Computed values

With r2SCAN on HSE06 geometries, we obtain for Hf(Al) in aluminium nitride (charge -1, spin 1, about Cs symmetry, nucleus: Al with 4 N at 1.87 to 1.91 Å, 5.35 Å from the atom with the most spin, mean of 2 alike) (remark: the ground state is unsure) a ²⁷Al quadrupolar coupling constant of 2.61 MHz and a site spin magnetisation (Voronoi-cell integration) of 0.008 electrons.